First-principles data

[rev-vdW-DF2] the reaction CH3CHO* → CH3CO* + H* on Ru(10-15) (remark: not checked against measurements): ΔE of reaction with adsorbates at infinite separation = -0.31 eV
[r2SCAN+rVV10//rev-vdW-DF2] dissociation of adsorbed NH into adsorbed H and N on Mo(321) (remark: not checked against measurements): ΔE of reaction with adsorbates at infinite separation = -0.31 eV
[r2SCAN+rVV10] amorphous SiO2 with 4.1 OH per nm², reaction MoF6 → MoF5* + F* at a full inhibitor layer of acetylacetone (enol) (bound by Hacac → C5H7O2* + H*; 0.7 per nm²), 1.45 nm² cell (remark: not checked against measurements; a product has no bond to the surface, and might desorb; one patch of a glass that a learned potential made; the slab has a lower form): ΔE, separated reactants → adsorbed products = -1.21 eV
[optB88-vdW//rev-vdW-DF2] the reaction CH2CH* → CH2* + CH* on Si-terminated hexagonal MoSi2(10-11) (remark: not checked against measurements): ΔE of reaction with adsorbates at infinite separation = -0.10 eV
[optB88-vdW//rev-vdW-DF2] loss of one H atom from adsorbed SiH2CH3 to the surface, forming SiHCH3* and H*, on Si-terminated NiSi2(111) (remark: not checked against measurements): ΔE of reaction with adsorbates at infinite separation = 0.15 eV
[optB88-vdW//rev-vdW-DF2] Cl–H bond scission in adsorbed HCl to give adatoms on oxygen-precovered Ir(111) (5.8 O atoms/nm²), 1.03 nm² cell (remark: not checked against measurements; an adsorbed state may be short-lived): ΔE of reaction with adsorbates at infinite separation = -0.66 eV
[r2SCAN+rVV10//rev-vdW-DF2] the reaction CH3C(N)NC(CH2)O* → CH3C(N)NC(CH)O* + H* on Cu(111) (remark: not checked against measurements): ΔE of reaction with adsorbates at infinite separation = 0.70 eV
[r2SCAN+rVV10//rev-vdW-DF2] *CH3C(CH)OH → *CH3C(C)OH + *H over Rh(211) (remark: not checked against measurements; the slab's lower magnetic state isn't used): ΔE of reaction with adsorbates at infinite separation = -0.44 eV
[RPBE//rev-vdW-DF2] reaction CH3CHO* + O* → CH3CO* + OH* on the W(110) surface (remark: not checked against measurements): ΔE of reaction with adsorbates at infinite separation = 0.63 eV
[r2SCAN+rVV10//rev-vdW-DF2] reaction Ti(N(CH3)2)2Cl* → Ti(N(CH3)2)Cl* + N(CH3)2* on Al-terminated Al3Ti(110) (remark: this method puts whole depositions too far uphill; may include the slab's own magnetism; the program warned about an electronic state): ΔE of reaction with adsorbates at infinite separation = -0.03 eV
[HSE06-D3(BJ)//r2SCAN+rVV10] non-crystalline Si3N4 with 4.3 surface NH2 and 4.3 surface NH per square nanometer, reaction [C5H7O2]* + Ru(cymene)(chd) → [C5H7O2]Ru(cymene)* + chd (Ru(cymene)(chd) = (1,3-cyclohexadiene)(p-cymene)ruthenium) at a full inhibitor layer of acetylacetone (enol) (bound by Hacac + NH2* → C5H7O2* + NH3; 3.4 per nm²), 1.16 nm² cell (remark: not checked against measurements; its edge-sharing tetrahedra may be unusually reactive; one patch of a glass that a learned potential made; the slab has a lower form): overall reaction energy, separated reactants to separated products = 2.42 eV
[RPBE//r2SCAN+rVV10] rebonded SB steps on clean Si(001)-(2×1), reaction GeH2(g) → GeH2* (addition to dangling bonds; the Ge atom bridges the two sites) at the two atoms of the upper terrace's last dimer (bare Si and bare Si), 4.73 nm² cell (remark: not checked against measurements; the steps were kept buckled, though a level form with spins is lower in some methods): reaction energy ΔE, separated reactants → product, at the most favorable site found = -2.37 eV
[ωB97M-V//r2SCAN+rVV10] amorphous HfO2 with 6.7 OH per 100 Å² of surface, reaction O-H* + Hf(MeCp)2Me(OMe) → O-Hf(MeCp)2Me* + MeOH (Hf(MeCp)2Me(OMe) = methoxo(methyl)bis(methylcyclopentadienyl)hafnium) at a full inhibitor layer of (dimethylamino)trimethylsilane (bound by SiMe3(NMe2) + H* → SiC3H9* + C2H7N; 2.5 per nm²), 1.19 nm² cell (remark: not checked against measurements; a surface atom is drawn up, over an unknown barrier; one patch of a glass that a learned potential made): ΔE, separated reactants → adsorbed products = 1.16 eV, overall reaction energy, separated reactants to separated products = 1.17 eV
[rev-vdW-DF2] formation of NH2* and HBr* from NH3* and Br* on the silicon-terminated TiSi(210) surface (indexed with b < c < a) (remark: not checked against measurements): ΔE of reaction with adsorbates at infinite separation = 1.49 eV
[optB88-vdW//rev-vdW-DF2] Al(CH3)2Cl* → Al(CH3)Cl* + CH3* on Al-terminated RuAl(100) (remark: this method puts whole depositions too far uphill): ΔE of reaction with adsorbates at infinite separation = 0.36 eV
[rev-vdW-DF2] Ta(N(CH3)2)(NH)* dissociation to Ta(NH)* + N(CH3)2* on ε-TaN(10-11) (N-terminated) (remark: this method puts whole depositions too far uphill): ΔE of reaction with adsorbates at infinite separation = 0.17 eV